{"formula": "conversion of H2O + SiF3(OB(OH)2) to B(OH)3 + SiF3(OH) in water", "case": "non-ionized species at 1 mol·L⁻¹ in pure water, solvent not modeled explicitly", "xc": "LC-ωPBE-D3(BJ)/SMD//B3LYP-D4", "remark": "checked against only a few measurements", "Gibbs energy of reaction at 25 °C [kJ/mol]": -15.1}
{"formula": "clean (0001) surface of ruthenium", "case": "reaction [C4H10O3P]H* + Hf(NEtMe)4 → [C4H10O3P]Hf(NEtMe)3* + HNEtMe (Hf(NEtMe)4 = tetrakis(ethylmethylamido)hafnium) at a full inhibitor layer of butylphosphonic acid (bound by BuPO3H2 → PC4H10O3* + ½ H2; 5.7 per nm²), less one molecule per cell,, 1.57 nm² supercell", "xc": "rev-vdW-DF2//r2SCAN+rVV10", "remark": "not checked against measurements; a chelated product may be lower; a product has no bond to the surface, and might desorb; the reference layer relaxed to a lower form; the separated products may be too high", "reaction energy (from the separated reactants to the separated products) [eV]": -0.72}
{"formula": "the reaction CH2NH* → CH2* + NH* on Pt(111)", "xc": "optB88-vdW//rev-vdW-DF2", "remark": "the same calculation in rev-vdW-DF2 missed its lab check", "activation barrier from the adsorbed reactant [eV]": 1.79, "energy of the transition state relative to the gas-phase reactant [eV]": 0.33}
{"formula": "O adatom on the Se side of free-standing monolayer Janus 2H-MoSSe", "xc": "dielectric-dependent range-separated hybrid r2SCAN", "remark": "such values missed their lab check", "transition level above valence band (0/-1) [eV]": 2.68, "transition level below conduction band (0/-1) [eV]": -0.08, "transition level relative to the vacuum level (0/-1) [eV]": -3.66}